Ni4TaNb4Sb3O24 [Cmm2]
functional: r2SCAN+U with the gap of HSE06, with independent particles
extinction coefficient k of the film at 193 nm: 1.14
film RI at 193 nm: 2.18

TaCuSi (tantalum copper silicide) [I4/mmm, #139]
functional: r2SCAN, with independent particles
extinction coefficient k of the film at 193 nm: 2.16
film RI at 193 nm: 2.02
film thickness required to reach an optical density of 3 at 193 nm: 49 nm